Relaxed structures from a DFT study of a Ga vacancy near the interface of Al2O3 on As-terminated In0.5Ga0.5As(001)

They can include metastable forms and reference structures, such as a clean host or a free molecule. Learned potentials proposed many of the starting structures, and made any amorphous part.

A periodic cell (Al58As56Ga23H4In24O81, charge +1), relaxed in r2SCAN:
246
Lattice="11.849 0 0 0 11.7451 0 -0.5169 -0.4714 31.2563" pbc="T T T"
As 7.954 2.066 0.206
As 4.179 4.771 0.243
As 0.933 0.752 0.254
H 5.296 5.799 0.341
As 8.144 7.79 0.264
As 10.798 5.006 0.445
As 0.82 6.68 0.536
As 9.648 9.747 0.63
As 3.507 9.41 0.653
In 0.04 2.843 1.549
In 5.845 8.797 1.564
Ga 2.706 11.54 1.612
Ga 8.582 0.069 1.748
In 5.792 3.02 1.7
Ga 9.073 6.048 1.876
In 11.75 8.736 1.931
Ga 2.716 5.823 1.953
As 4.174 1.388 3.024
As 10.156 1.479 3.1
As 7.476 4.498 3.115
As 4.277 7.289 3.225
As 7.32 10.25 3.219
As 1.494 4.203 3.307
As 1.477 10.238 3.348
As 10.207 7.38 3.54
In 5.741 0.018 4.65
Ga 8.78 2.921 4.588
In 11.671 0.003 4.69
Ga 2.935 2.826 4.688
In 5.822 5.814 4.714
Ga 2.896 8.742 4.711
In -0.042 5.739 4.789
Ga 8.731 8.857 4.789
As 7.41 1.46 6.096
As 1.513 1.418 6.156
As 4.26 4.308 6.185
As 10.109 4.33 6.177
As 1.54 7.282 6.19
As 7.379 7.331 6.193
As 4.223 10.26 6.171
As 10.126 10.293 6.22
Ga 2.862 -0.034 7.636
Ga 8.764 0.026 7.625
In -0.075 2.906 7.627
Ga 2.892 5.814 7.626
Ga 8.775 5.863 7.623
In -0.088 8.771 7.63
In 5.864 2.881 7.663
In 5.822 8.818 7.674
As 4.253 1.413 9.13
As 10.165 1.446 9.09
As 1.502 4.399 9.112
As 7.433 4.399 9.116
As 4.224 7.304 9.097
As 10.143 7.32 9.112
As 1.5 10.263 9.102
As 7.44 10.294 9.127
Ga 2.882 2.92 10.537
Ga 8.845 2.947 10.534
Ga 2.872 8.787 10.536
In -0.1 -0.021 10.575
In 5.872 -0.011 10.645
In -0.115 5.854 10.592
In 5.809 5.855 10.579
Ga 8.814 8.83 10.594
As 1.481 1.499 12.02
As 7.558 1.484 12.047
As 7.419 7.338 12.021
As 1.429 7.423 12.015
As 4.271 10.194 12.038
As 10.198 4.321 12.082
As 4.218 4.359 12.05
As 10.2 10.287 12.113
Ga 2.838 -0.049 13.349
Ga 8.78 5.833 13.417
Ga 2.747 5.895 13.381
In 5.955 2.942 13.489
Ga 8.956 0.118 13.595
In -0.128 2.813 13.645
In 5.882 8.776 13.593
In -0.056 8.873 13.657
As 4.304 1.286 14.803
As 4.136 7.23 14.892
As 10.07 7.279 14.911
As 7.532 10.391 14.925
As 1.353 4.529 15.014
As 7.463 4.493 15.037
As 1.575 10.461 15.05
As 10.382 1.344 15.357
As 3.601 3.558 15.456
Ga 2.994 8.886 16.296
Ga 8.836 2.977 16.439
Ga 8.949 8.945 16.37
In 5.761 -0.15 16.464
In 5.711 5.877 16.507
In 11.525 5.918 16.596
In 0.419 -0.107 17.203
As 6.736 8.07 17.518
As 4.621 3.687 17.613
As 0.901 8.025 17.575
H 8.476 0.435 17.787
As 7.379 1.482 17.765
As 4.802 9.607 17.914
As 10.79 9.503 18.054
As 9.99 4.522 18.248
H 1.264 7.708 19.012
Al 2.949 3.89 19.273
O 1.363 4.582 19.701
O 9.552 11.444 19.73
Al 1.418 0.858 19.759
O -0.078 1.899 19.843
O 6.83 5.829 19.77
Al -0.211 3.686 19.852
Al 6.891 7.774 19.911
O 2.706 2.243 20.027
Al 8.588 5.648 19.954
Al 7.374 1.71 20.209
O 4.431 0.203 20.265
O 6.918 9.523 20.252
O 8.726 7.409 20.392
Al 10.342 1.007 20.473
O 9.067 2.286 20.503
O 3.767 5.041 20.465
Al 8.284 10.614 20.517
Al 5.57 10.71 20.586
Al 4.316 1.813 20.704
O 5.916 2.684 20.654
Al 5.408 5.667 20.806
O 7.055 0.105 20.899
Al 2.089 5.741 20.987
O 5.39 7.431 21.038
O 1.066 -0.232 21.086
O 2.6 7.413 21.375
O 0.336 6.313 21.543
O 11.11 3.762 21.589
O 8.681 4.899 21.584
Al 9.81 8.172 21.631
O -0.341 8.815 21.793
O 9.109 9.806 21.857
Al 9.248 3.261 22
Al 4.095 8.235 21.99
O 4.687 9.948 22.004
O 10.472 0.722 22.252
O 6.148 5.047 22.34
Al 1.044 7.781 22.334
Al 0.617 10.34 22.266
O 4.168 2.604 22.372
Al 6.01 3.246 22.399
O 1.92 4.702 22.476
O 7.666 2.493 22.568
Al 0.112 4.944 22.602
Al 7.838 5.842 22.89
Al 2.645 3.235 22.996
O 9.246 7.088 22.964
O 1.898 9.338 22.965
Al 9.696 10.77 23.201
Al 11.328 1.83 23.34
O 1.177 2.377 23.4
Al 4.727 10.903 23.556
O 5.804 0.703 23.674
O 9.989 2.96 23.664
O 4.048 7.644 23.697
O 11.388 10.674 23.749
Al 7.403 1.403 23.943
O 8.412 -0.047 23.953
O 1.18 7.241 24.04
O 3.472 0.443 24.131
O 5.963 3.096 24.241
O 7.03 7.033 24.161
O 11.386 5.109 24.294
O 8.204 4.792 24.354
O 6.085 9.979 24.364
Al 4.576 1.839 24.49
Al 2.523 8.506 24.531
O 9.023 9.378 24.508
Al 8.764 7.65 24.593
O 3.209 3.248 24.696
Al 5.349 7.129 24.763
O 3.711 9.892 24.833
Al 9.866 4.278 24.884
Al 7.678 10.387 24.949
O -0.181 1.329 25.034
Al 6.588 4.522 25.084
Al 1.387 2.276 25.3
O 5.066 5.431 25.272
Al 0.747 6.056 25.291
Al -0.212 11.354 25.361
Al 2.962 -0.387 25.678
O 7.836 1.606 25.737
Al 3.567 4.579 25.869
O 2.39 5.814 25.926
O 9.521 6.868 25.923
O 1.284 10.667 25.914
Al 5.279 9.782 25.982
O 2.402 1.215 26.301
O 4.902 1.873 26.278
O 0.885 3.584 26.293
O 5.291 8.023 26.3
O 2.167 8.358 26.294
O 10.22 -0.094 26.434
O 9.785 3.399 26.407
Al 9.493 1.583 26.522
O 7.074 10.186 26.583
O 6.753 3.998 26.733
Al 6.522 2.23 26.763
O 0.232 6.648 26.872
O 4.367 11.031 26.868
Al 10.518 7.455 27.242
O 11.09 9.157 27.251
Al 1.078 9.473 27.329
O 3.468 3.781 27.474
Al 2.056 6.9 27.475
Al 3.441 1.962 27.565
Al 1.023 3.584 28.025
Al 5.146 7.534 28.033
Al 10.563 10.731 27.964
Al 9.625 3.616 28.244
O 3.768 6.439 28.215
O 9.337 1.833 28.296
Al 6.7 4.761 28.337
O 8.375 8.368 28.323
Al 7.647 9.925 28.25
O 6.865 1.922 28.417
O 6.532 6.499 28.434
O 0.394 11.058 28.364
O 1.806 2.058 28.629
O 1.725 8.374 28.65
Al 4.703 11.135 28.641
O 11.265 3.997 28.711
O 1.603 5.2 28.738
O 9.003 11.021 28.719
O 8.407 4.811 28.759
O 10.283 6.66 28.838
O 4.647 9.074 28.765
O 4.414 1.254 28.911
Al 3.547 4.824 29
O 6.5 11.078 29.006
Al 8.392 6.783 29.101
O 2.911 10.962 29.143
Al 7.971 0.717 29.19
O 5.381 4.001 29.209
Al 1.492 0.38 29.342
Al -0.219 5.601 29.479
Al 3.006 9.208 29.573
Al 5.644 2.269 29.697
H 9.584 9.447 30.462

A periodic cell (Al58As56Ga23H4In24O81, charge +1), relaxed in r2SCAN:
246
Lattice="11.849 0 0 0 11.7451 0 -0.5169 -0.4714 31.2563" pbc="T T T"
As 7.944 2.06 0.218
As 4.153 4.722 0.22
As 0.947 0.737 0.25
As 8.149 7.76 0.27
As 10.736 4.913 0.426
H 5.266 5.751 0.351
As 0.758 6.579 0.519
As 3.514 9.374 0.64
As 9.646 9.72 0.629
In 0.018 2.798 1.559
In 5.846 8.754 1.555
Ga 2.706 11.496 1.603
Ga 8.569 0.032 1.743
In 5.774 2.975 1.69
Ga 2.688 5.757 1.933
Ga 9.064 5.986 1.875
In 11.746 8.671 1.901
As 4.174 1.329 3.016
As 10.144 1.424 3.101
As 7.459 4.447 3.111
As 4.262 7.23 3.198
As 7.319 10.2 3.217
As 1.485 4.144 3.312
As 1.471 10.173 3.321
As 10.205 7.327 3.526
In 5.74 -0.038 4.648
Ga 8.768 2.869 4.578
In 11.668 -0.069 4.665
Ga 2.934 2.753 4.678
In 5.808 5.762 4.697
Ga 2.891 8.681 4.686
In -0.051 5.689 4.783
Ga 8.732 8.797 4.778
As 1.517 1.326 6.139
As 7.413 1.401 6.092
As 4.271 4.229 6.162
As 10.107 4.266 6.165
As 1.547 7.22 6.177
As 7.382 7.263 6.178
As 4.221 10.189 6.157
As 10.137 10.225 6.206
Ga 8.779 -0.04 7.601
In -0.071 2.823 7.591
Ga 2.9 5.725 7.587
Ga 8.776 5.794 7.612
In -0.076 8.71 7.618
Ga 2.866 11.623 7.637
In 5.875 2.821 7.664
In 5.819 8.743 7.652
As 4.245 1.354 9.116
As 10.181 1.375 9.072
As 1.513 4.309 9.067
As 7.454 4.333 9.128
As 4.244 7.185 9.058
As 10.162 7.244 9.094
As 1.522 10.158 9.124
As 7.456 10.218 9.082
Ga 2.871 2.855 10.538
Ga 8.882 2.878 10.534
In -0.098 5.749 10.547
Ga 2.888 8.613 10.526
Ga 8.825 8.759 10.55
In -0.068 -0.073 10.556
In 5.894 -0.075 10.58
In 5.816 5.776 10.592
As 4.317 10.061 11.919
As 1.52 1.416 12.022
As 7.518 1.458 11.999
As 1.485 7.189 12.047
As 7.448 7.263 12.006
As 10.218 10.208 12.048
As 10.271 4.241 12.105
As 4.231 4.278 12.073
Ga 3.017 -0.12 13.258
Ga 8.83 5.769 13.389
Ga 8.905 0.043 13.453
In 5.828 2.752 13.52
Ga 2.801 5.686 13.523
In -0.053 8.709 13.526
In 5.926 8.763 13.533
In 0.042 2.817 13.708
As 4.127 1.327 14.807
As 1.608 10.303 14.785
As 4.113 7.24 14.893
As 10.071 7.238 14.909
As 7.564 10.372 14.891
As 7.477 4.342 14.953
As 10.227 1.411 15.178
As 1.497 4.383 15.352
In 6.081 6.169 16.124
In 5.692 -0.092 16.239
Ga 2.986 8.94 16.307
Ga 9.019 8.99 16.324
In 0.122 -0.114 16.519
Ga 8.809 2.981 16.544
In 11.571 5.917 16.578
As 3.088 3.112 17.021
As 0.905 8.077 17.55
As 6.802 8.199 17.54
As 2.308 0.868 17.749
H 8.295 0.443 17.832
As 7.246 1.529 17.76
As 4.828 9.738 17.847
As 10.866 9.644 17.971
As 9.967 4.58 18.242
H 1.244 7.82 19.005
Al 2.773 3.859 19.352
O 9.503 -0.267 19.718
O 6.795 5.876 19.745
O 1.251 4.649 19.787
O -0.091 1.927 19.918
Al -0.287 3.715 19.875
Al 6.862 7.817 19.933
Al 8.552 5.69 19.959
Al 1.506 1.049 20.058
Al 7.354 1.777 20.215
O 3.738 5.094 20.347
O 6.871 9.569 20.263
O 4.367 0.298 20.37
O 8.7 7.453 20.405
Al 10.313 1.023 20.476
O 9.058 2.328 20.491
Al 8.237 10.662 20.528
O 2.666 2.479 20.643
Al 5.516 10.772 20.579
O 5.906 2.786 20.667
Al 5.376 5.697 20.786
O 7.005 0.163 20.873
Al 4.361 1.882 20.887
Al 2.05 5.809 20.991
O 5.357 7.463 21.031
O 1.071 -0.161 21.221
O 2.573 7.467 21.387
O 11.058 3.825 21.607
O 8.638 4.932 21.582
O 0.306 6.366 21.589
Al 9.783 8.222 21.659
O 11.481 8.865 21.827
O 9.075 9.856 21.863
Al 9.245 3.3 22.005
Al 4.074 8.271 22.002
O 4.66 9.983 22.001
O 10.431 0.733 22.255
O 6.131 5.115 22.34
Al 0.596 10.374 22.34
Al 6.068 3.328 22.444
Al 1.016 7.818 22.379
O 4.31 2.637 22.544
O 1.945 4.765 22.475
O 7.671 2.504 22.552
Al 0.126 4.965 22.617
Al 2.628 3.212 22.817
Al 7.834 5.888 22.905
O 9.221 7.133 22.977
O 1.874 9.361 23.008
Al 9.675 10.821 23.213
Al 11.316 1.837 23.337
O 1.142 2.433 23.32
Al 4.721 10.935 23.562
O 5.811 0.72 23.712
O 9.972 2.963 23.674
O 4.035 7.675 23.704
O 11.358 10.716 23.79
O 8.395 0.001 23.972
Al 7.392 1.462 23.981
O 3.459 0.48 24.106
O 1.167 7.263 24.078
O 7.02 7.048 24.192
O 6.059 3.123 24.287
O 11.382 5.125 24.302
Al 4.564 1.901 24.44
O 8.225 4.83 24.357
O 6.071 9.986 24.356
O 8.999 9.418 24.509
O 3.144 3.277 24.636
Al 8.749 7.692 24.614
Al 2.515 8.532 24.556
Al 5.329 7.148 24.771
O 3.702 9.929 24.836
Al 9.876 4.282 24.889
Al 7.653 10.427 24.945
O -0.123 1.373 25.012
Al 6.616 4.581 25.117
Al 1.435 2.357 25.234
O 5.06 5.441 25.259
Al 0.753 6.046 25.315
Al -0.197 -0.326 25.385
Al 2.956 -0.336 25.665
O 7.83 1.631 25.777
Al 3.544 4.588 25.825
O 2.413 5.865 25.932
O 9.514 6.921 25.941
O 1.29 10.704 25.925
Al 5.263 9.809 25.981
O 2.395 1.267 26.277
O 4.882 1.942 26.251
O 0.9 3.655 26.251
O 5.276 8.048 26.301
O 2.176 8.4 26.316
O 9.786 3.427 26.427
O 10.242 -0.019 26.456
Al 9.468 1.625 26.568
O 7.056 10.213 26.581
Al 6.5 2.28 26.764
O 6.769 4.046 26.757
O 0.237 6.672 26.888
O 4.364 11.081 26.858
Al 10.527 7.499 27.243
O 11.09 9.201 27.255
Al 1.081 9.515 27.341
Al 3.436 1.998 27.541
O 3.453 3.817 27.454
Al 2.074 6.94 27.478
Al 1.037 3.622 27.989
Al 5.152 7.572 28.038
Al 10.564 10.774 27.973
O 3.776 6.481 28.236
Al 7.639 9.965 28.247
O 9.325 1.884 28.338
Al 9.632 3.662 28.276
O 8.369 8.413 28.342
O 6.846 1.963 28.421
Al 6.706 4.805 28.355
O 6.537 6.541 28.437
O 0.398 11.093 28.37
O 1.796 2.092 28.611
Al 4.699 11.174 28.63
O 11.285 4.049 28.689
O 1.618 5.245 28.714
O 1.719 8.405 28.662
O 8.994 11.064 28.71
O 8.413 4.861 28.772
O 10.294 6.707 28.84
O 4.652 9.118 28.755
O 4.401 1.294 28.895
Al 3.557 4.853 28.982
O 6.494 11.121 29.002
Al 8.4 6.821 29.104
O 2.914 10.993 29.147
Al 7.952 0.754 29.195
O 5.373 4.043 29.204
Al 1.498 0.417 29.339
Al -0.168 5.662 29.413
Al 3.013 9.236 29.572
Al 5.622 2.306 29.698
H 9.564 9.428 30.455

A periodic cell (Al58As56Ga23H4In24O81, net moment 1 μB), relaxed in r2SCAN:
246
Lattice="11.849 0 0 0 11.7451 0 -0.5169 -0.4714 31.2563" pbc="T T T"
As 0.943 0.8 0.227
As 7.922 2.086 0.196
As 4.163 4.778 0.222
H 5.276 5.81 0.331
As 8.131 7.804 0.254
As 10.749 4.998 0.422
As 0.774 6.663 0.505
As 3.494 9.441 0.64
As 9.618 9.769 0.63
In 0.009 2.862 1.549
In 5.82 8.81 1.568
Ga 2.687 11.57 1.606
Ga 8.546 0.089 1.748
In 5.759 3.044 1.701
Ga 2.683 5.833 1.928
Ga 9.049 6.062 1.874
In 11.726 8.741 1.906
As 4.136 1.421 3.037
As 10.117 1.503 3.096
As 7.438 4.526 3.118
As 4.229 7.308 3.215
As 7.28 10.278 3.222
As 1.454 4.236 3.306
As 1.437 10.26 3.327
As 10.178 7.407 3.536
Ga 8.739 2.95 4.593
In 5.7 0.045 4.664
In 11.629 0.02 4.685
Ga 2.885 2.866 4.704
In 5.773 5.84 4.717
Ga 2.849 8.77 4.707
In 11.767 5.769 4.804
Ga 8.694 8.885 4.794
As 7.361 1.501 6.106
As 1.446 1.455 6.155
As 4.201 4.359 6.202
As 10.057 4.363 6.185
As 1.487 7.328 6.203
As 7.32 7.372 6.192
As 4.161 10.294 6.174
As 10.075 10.334 6.23
Ga 2.801 0.015 7.642
Ga 8.71 0.069 7.647
Ga 8.707 5.898 7.63
In 5.805 2.924 7.676
In 11.701 2.928 7.654
Ga 2.831 5.871 7.66
In 11.707 8.818 7.654
In 5.753 8.851 7.687
As 4.184 1.463 9.136
As 10.076 1.498 9.143
As 1.447 4.419 9.117
As 7.355 4.452 9.135
As 4.154 7.37 9.143
As 10.068 7.363 9.106
As 1.435 10.335 9.12
As 7.355 10.351 9.131
In -0.147 0.054 10.621
Ga 2.829 2.964 10.584
Ga 8.722 2.993 10.599
In 5.721 5.886 10.623
In 11.644 5.864 10.571
Ga 2.803 8.888 10.591
Ga 8.721 8.873 10.585
In 5.794 0.052 10.667
As 1.362 7.425 11.952
As 7.322 7.399 12.03
As 1.421 1.585 12.077
As 7.344 1.602 12.14
As 4.123 4.429 12.119
As 10.1 4.378 12.101
As 4.196 10.326 12.123
As 10.086 10.351 12.076
Ga 2.603 5.937 13.44
Ga 8.668 5.886 13.434
Ga 2.783 0.113 13.5
Ga 8.809 0.176 13.544
In -0.197 8.816 13.521
In 5.795 8.827 13.627
In -0.071 3.065 13.692
In 5.747 3.058 13.702
As 4.05 7.278 14.904
As 9.968 7.315 14.907
As 1.457 10.353 14.862
As 7.481 10.419 14.93
As 1.538 4.525 15.126
As 7.372 4.569 15.124
As 4.135 1.5 15.183
As 10.235 1.502 15.191
Ga 2.888 8.942 16.317
In -0.265 5.903 16.396
Ga 8.814 8.906 16.393
In 5.724 -0.122 16.454
Ga 8.782 3.064 16.496
In 5.479 5.817 16.6
In -0.071 -0.193 16.659
As 2.602 2.343 17.078
As 0.802 8.05 17.525
As 6.646 8.045 17.497
H 8.414 0.489 17.783
As 7.331 1.543 17.78
As 4.755 9.671 17.928
As 2.208 0.141 18.041
As 10.696 9.523 18.007
As 10.088 4.542 18.196
H 1.149 7.732 18.966
Al 3.001 3.686 19.251
O 1.442 4.487 19.648
O 6.93 5.793 19.725
O 9.547 11.44 19.706
Al -0.151 3.625 19.808
O 0.01 1.827 19.929
Al 8.683 5.632 19.925
Al 6.95 7.748 19.869
Al 1.579 0.914 20.203
Al 7.44 1.704 20.215
O 6.951 9.492 20.248
O 3.873 4.967 20.288
O 4.434 0.223 20.406
O 8.795 7.397 20.37
Al 10.38 0.961 20.467
O 9.142 2.27 20.477
Al 8.298 10.596 20.512
Al 5.567 10.672 20.53
O 2.74 2.375 20.685
O 5.998 2.721 20.665
Al 5.499 5.604 20.728
O 7.063 0.091 20.859
Al 4.462 1.811 20.88
Al 2.175 5.685 20.886
O 5.457 7.366 21.001
O 2.682 7.355 21.332
O 1.116 -0.174 21.452
O 11.167 3.751 21.544
O 0.422 6.256 21.481
O 8.754 4.879 21.562
Al 9.847 8.164 21.633
O -0.292 8.756 21.83
O 9.153 9.801 21.848
Al 9.34 3.245 21.972
Al 4.172 8.169 21.96
O 4.728 9.889 21.977
O 10.464 0.647 22.251
O 6.231 5.047 22.314
Al 1.119 7.696 22.311
Al 6.158 3.267 22.432
O 2.052 4.682 22.395
Al 0.636 10.251 22.414
O 7.759 2.444 22.542
O 4.408 2.572 22.539
Al 0.237 4.883 22.556
Al 2.704 3.117 22.73
Al 7.917 5.819 22.868
O 9.267 7.087 22.957
O 1.945 9.242 22.99
Al 9.72 10.778 23.198
Al 11.4 1.753 23.29
O 1.202 2.405 23.287
Al 4.772 10.866 23.525
O 10.069 2.894 23.63
O 5.874 0.656 23.717
O 4.111 7.604 23.68
O 11.38 10.61 23.824
O 8.445 -0.056 23.976
Al 7.452 1.41 23.97
O 1.261 7.133 24.017
O 3.518 0.423 24.076
O -0.393 5.056 24.239
O 7.079 6.95 24.202
O 6.143 3.069 24.281
O 8.314 4.761 24.324
O 6.112 9.911 24.334
Al 4.623 1.849 24.412
Al 2.585 8.433 24.52
O 9.022 9.354 24.504
O 3.2 3.223 24.599
Al 8.793 7.63 24.596
Al 9.961 4.206 24.839
Al 5.39 7.089 24.764
O 3.742 9.87 24.814
Al 7.686 10.37 24.928
O -0.038 1.306 24.967
Al 6.696 4.553 25.083
Al 1.499 2.324 25.187
O 5.119 5.382 25.24
Al 0.826 5.947 25.278
Al -0.15 -0.373 25.384
Al 3.002 -0.383 25.634
O 7.883 1.589 25.768
Al 3.608 4.528 25.791
O 2.485 5.813 25.918
O 9.553 6.87 25.929
O 1.34 10.668 25.927
Al 5.294 9.762 25.956
O 2.444 1.228 26.242
O 4.924 1.91 26.229
O 0.946 3.63 26.206
O 5.314 8.002 26.291
O 2.203 8.343 26.276
O 9.85 3.377 26.396
O 10.298 -0.042 26.455
Al 9.506 1.585 26.566
O 7.079 10.187 26.566
Al 6.544 2.257 26.727
O 6.829 4.021 26.733
O 0.289 6.609 26.838
O 4.399 11.037 26.837
Al 10.595 7.442 27.2
O 11.13 9.155 27.228
Al 1.123 9.468 27.312
O 3.489 3.779 27.435
Al 2.117 6.892 27.447
Al 3.47 1.962 27.509
Al 1.07 3.598 27.953
Al 5.186 7.541 28.031
Al 10.594 10.725 27.96
Al 9.667 3.641 28.24
O 3.812 6.449 28.225
Al 7.657 9.952 28.232
O 9.352 1.868 28.33
Al 6.742 4.772 28.336
O 8.375 8.401 28.347
O 6.873 1.937 28.388
O 6.572 6.507 28.427
O 0.422 11.042 28.371
O 1.818 2.061 28.569
O 1.763 8.367 28.631
Al 4.724 11.147 28.608
O 11.317 4.021 28.668
O 1.648 5.211 28.697
O 9.02 11.049 28.685
O 8.451 4.836 28.753
O 10.33 6.683 28.806
O 4.677 9.086 28.751
O 4.425 1.265 28.872
Al 3.589 4.822 28.962
O 6.517 11.104 28.992
Al 8.43 6.805 29.083
O 2.937 10.971 29.119
Al 7.979 0.742 29.18
O 5.401 4.015 29.187
Al 1.517 0.394 29.312
Al -0.151 5.629 29.416
Al 3.034 9.217 29.557
Al 5.652 2.275 29.666
H 9.537 9.489 30.46

A periodic cell (Al58As56Ga23H4In24O81, charge -1), relaxed in r2SCAN:
246
Lattice="11.849 0 0 0 11.7451 0 -0.5169 -0.4714 31.2563" pbc="T T T"
As 7.889 2.102 0.137
As 4.164 4.836 0.227
As 0.927 0.804 0.269
H 5.272 5.876 0.288
As 8.145 7.878 0.253
As 10.802 5.089 0.441
As 0.824 6.755 0.497
As 3.502 9.481 0.647
As 9.654 9.84 0.592
In 0.052 2.922 1.527
In 5.852 8.874 1.532
In 5.801 3.101 1.648
Ga 2.722 11.619 1.603
Ga 8.568 0.15 1.707
Ga 2.718 5.907 1.927
Ga 9.086 6.138 1.866
In 11.775 8.826 1.877
As 4.198 1.474 3.005
As 10.153 1.562 3.061
As 7.489 4.576 3.083
As 4.292 7.369 3.201
As 7.329 10.328 3.196
As 1.507 4.283 3.291
As 1.493 10.312 3.33
As 10.236 7.483 3.511
In 5.771 0.11 4.632
In 11.691 0.098 4.648
Ga 8.801 3.01 4.559
Ga 2.96 2.91 4.668
In 5.85 5.902 4.684
Ga 2.923 8.826 4.69
In -0.02 5.836 4.766
Ga 8.758 8.949 4.767
As 1.538 1.497 6.13
As 7.447 1.551 6.075
As 10.139 4.415 6.15
As 4.256 10.345 6.149
As 4.298 4.391 6.154
As 1.575 7.368 6.169
As 7.412 7.416 6.167
As 10.164 10.387 6.189
Ga 2.904 0.056 7.62
Ga 8.82 0.124 7.603
In -0.041 2.993 7.608
In 5.912 2.981 7.644
Ga 2.936 5.896 7.599
Ga 8.812 5.951 7.602
In -0.039 8.878 7.606
In 5.859 8.905 7.656
As 4.295 1.519 9.098
As 10.209 1.539 9.088
As 1.555 4.479 9.074
As 7.481 4.492 9.107
As 4.277 7.37 9.07
As 10.197 7.412 9.07
As 1.555 10.349 9.091
As 7.499 10.386 9.082
Ga 2.936 3.024 10.542
Ga 8.892 3.046 10.549
In -0.056 5.944 10.548
Ga 2.927 8.847 10.522
In -0.007 0.106 10.573
In 5.95 0.109 10.587
In 5.847 5.927 10.59
Ga 8.876 8.925 10.553
As 4.355 10.294 11.942
As 1.58 1.602 12.019
As 7.532 1.64 12.047
As 1.519 7.439 12
As 7.486 7.427 11.98
As 10.294 4.418 12.065
As 4.258 4.468 12.08
As 10.273 10.378 12.051
Ga 3.115 0.155 13.33
Ga 8.873 5.943 13.378
Ga 8.98 0.221 13.47
Ga 2.722 5.875 13.49
In 5.958 8.923 13.508
In 5.804 2.923 13.593
In -0.002 8.896 13.573
In 0.158 3.118 13.673
As 4.156 7.408 14.849
As 1.751 10.464 14.808
As 7.546 4.498 14.946
As 10.133 7.363 14.926
As 7.641 10.476 14.858
As 4.123 1.565 15.007
As 10.388 1.591 15.094
As 1.733 4.484 15.261
In 6.125 6.335 16.077
In 5.841 0.076 16.234
Ga 9.079 9.11 16.336
In -0.102 5.941 16.432
Ga 3.067 9.052 16.364
In 0.226 0.003 16.493
Ga 8.973 3.136 16.488
As 0.974 8.156 17.496
As 7.559 1.535 17.64
As 6.851 8.297 17.598
H 8.718 0.563 17.711
As 10.963 9.755 17.941
As 4.941 9.913 17.898
As 1.953 1.399 18.055
As 10.135 4.607 18.203
As 4.335 2.006 18.357
H 1.314 7.897 18.949
Al 2.832 3.462 19.472
O 6.84 5.716 19.671
O 9.479 11.291 19.7
O 1.338 4.389 19.774
Al -0.25 3.529 19.862
Al 8.603 5.564 19.913
O -0.212 1.731 20.007
Al 6.832 7.642 19.958
Al 7.324 1.68 20.076
Al 1.389 0.925 20.305
O 3.766 4.867 20.324
O 8.69 7.323 20.383
O 6.832 9.364 20.397
Al 10.202 0.851 20.509
O 8.993 2.174 20.514
Al 8.177 10.5 20.474
O 6.95 0.027 20.607
Al 5.453 10.586 20.632
Al 5.419 5.43 20.718
O 6.031 2.708 20.751
Al 4.402 1.776 20.889
Al 2.094 5.593 20.962
O 5.33 7.193 20.982
O 2.512 2.23 21.061
O 2.523 7.285 21.307
O 0.917 -0.291 21.417
O 4.532 0.155 21.473
O 8.697 4.795 21.527
O 11.051 3.623 21.595
O 0.334 6.054 21.63
Al 9.678 8.101 21.684
O 11.398 8.613 21.8
O 4.574 9.634 21.912
O 9.032 9.762 21.855
Al 9.25 3.156 22.016
Al 4.037 7.991 21.953
O 10.333 0.581 22.29
O 6.205 5.005 22.327
Al 0.966 7.575 22.331
Al 0.452 10.127 22.379
Al 6.119 3.218 22.517
O 2.145 4.705 22.502
O 4.389 2.667 22.589
O 7.718 2.428 22.681
Al 0.29 4.599 22.691
Al 2.647 3.066 22.765
Al 7.864 5.681 22.845
O 1.785 9.179 22.936
O 9.011 7.062 22.986
Al 11.327 1.744 23.235
Al 9.586 10.746 23.201
Al 4.58 11.029 23.235
O 0.942 2.769 23.319
O 10 2.809 23.717
O 3.93 7.532 23.699
O 11.214 10.442 23.82
O 5.798 0.715 23.875
O 8.334 -0.094 24.001
O 3.37 0.53 24.066
Al 7.395 1.402 24.069
O 1.097 7.188 24.077
O 5.919 9.947 24.175
O 8.293 4.723 24.316
O 11.371 5.032 24.308
O 6.078 3.155 24.395
O 6.89 6.709 24.43
Al 4.547 1.902 24.459
Al 2.437 8.47 24.498
O 8.803 9.264 24.497
O 0.135 1.098 24.73
O 3.053 3.164 24.659
Al 8.595 7.544 24.665
O 3.564 9.918 24.716
Al 5.158 7.031 24.823
Al 7.48 10.322 24.824
Al 9.9 4.162 24.869
Al 6.612 4.743 25.079
Al 1.416 2.285 25.228
O 4.906 5.353 25.324
Al 0.644 6.03 25.308
Al -0.223 11.277 25.316
Al 2.891 -0.359 25.595
O 7.816 1.603 25.826
Al 3.429 4.494 25.825
Al 5.11 9.793 25.792
O 1.252 10.625 25.928
O 2.267 5.743 25.967
O 9.444 6.858 25.979
O 2.34 1.192 26.323
O 4.812 1.98 26.285
O 0.759 3.467 26.3
O 5.135 8.048 26.267
O 2.13 8.321 26.286
O 10.315 0.072 26.421
O 9.753 3.395 26.452
O 6.906 10.147 26.468
Al 9.414 1.619 26.617
Al 6.454 2.392 26.659
O 6.786 4.149 26.728
O 4.28 11.025 26.788
O 0.154 6.662 26.899
Al 10.451 7.505 27.242
O 11.035 9.207 27.192
Al 1.045 9.459 27.311
Al 3.376 1.956 27.544
O 3.323 3.773 27.484
Al 2 6.886 27.458
Al 10.531 10.787 27.912
Al 0.971 3.568 28.015
Al 5.065 7.58 28.004
Al 7.566 9.961 28.102
O 3.709 6.463 28.217
O 6.789 1.999 28.329
Al 9.565 3.672 28.275
Al 6.653 4.839 28.338
O 8.337 8.425 28.274
O 9.27 1.889 28.382
O 6.472 6.578 28.442
O 0.339 11.046 28.405
Al 4.643 11.135 28.549
O 1.672 8.379 28.649
O 8.918 11.078 28.554
O 1.74 2.058 28.659
O 11.215 4.041 28.716
O 1.543 5.219 28.734
O 8.356 4.883 28.804
O 4.591 9.11 28.762
O 4.355 1.254 28.886
O 10.238 6.733 28.858
O 6.448 11.119 28.906
Al 3.484 4.842 28.965
Al 7.862 0.752 29.096
Al 8.348 6.853 29.082
O 2.859 10.977 29.113
O 5.31 4.045 29.159
Al 1.446 0.386 29.325
Al -0.241 5.658 29.426
Al 5.583 2.3 29.607
Al 2.953 9.235 29.555
H 9.546 9.553 30.411
